Calculated properties

At the r²SCAN+rVV10 level, monoclinic mercurous nitrite (space group P21/c) shows a 5d orbital population per Hg atom (occupied states) of 9.9, a mean energy of the filled mercury 5d states measured from the valence band edge of -5.34 eV, a 2p orbital population per N atom (occupied states) of 2.5, a mean energy of the filled nitrogen 2p states measured from the valence band edge of -6.44 eV, a 2p orbital population per O atom (occupied states) of 4.5 and a mean energy of the filled oxygen 2p states measured from the valence band edge of -4.55 eV.
At the r²SCAN level, rhombohedral AuPt8Y3 (space group R3m) shows a 4d orbital population per Y atom (occupied states) of 2.0, an occupied Y 4d band center relative to the Fermi level of -3.26 eV, a 5d orbital population per Pt atom (occupied states) of 9.0, an occupied Pt 5d band center relative to the Fermi level of -3.49 eV, a 5d orbital population per Au atom (occupied states) of 9.7 and an occupied Au 5d band center relative to the Fermi level of -4.07 eV.